Computed values

Crystal & Space group & experiment & Method & net spin moment [μB per atom] \\
\hline
BaOsO4I & C2/m & - & r2SCAN+rVV10 & 0.0 \\
C4Fe16Si & C2/m & - & r2SCAN meta-GGA & 1.9 \\
Fe2In4Sc5 & Pbam & - & r2SCAN meta-GGA & 0.0 \\
Y6Pt2S & P21/c & - & r2SCAN meta-GGA & 0.1 \\
FeNbTe5 & P21/m & - & r2SCAN+rVV10 & 0.0 \\
Cl6RbVZn & C2 & - & r2SCAN+U+rVV10 & 0.0 \\
Ba2PbAmO6 & P-1 & - & r2SCAN meta-GGA & 0.5 \\
C12H16CoN2O8 & Imm2 & - & r2SCAN+rVV10 & 0.0 \\
Rh2FeSn & I4/mmm & saturation moment per atom 0.925 μB (tetragonally distorted Heusler, 4.2 K) & r2SCAN meta-GGA & 1.0 \\
CuO8W2Zn & P1 & - & r2SCAN meta-GGA & 0.0 \\
As12Fe4Y & Im-3 & - & r2SCAN meta-GGA & 0.1 \\
Cl6CsCuPu & C2 & - & r2SCAN+rVV10 & 0.4 \\
C2Gd6NO3 & C2/m & - & r2SCAN meta-GGA & 0.0 \\
Sr10Fe10O27 & Pmm2 & - & r2SCAN+U & 0.1 \\
Pd7V3 & C2/m & - & r2SCAN meta-GGA & 0.0 \\
Cs2Cu3F8 & C2/m & - & r2SCAN meta-GGA & 0.0 \\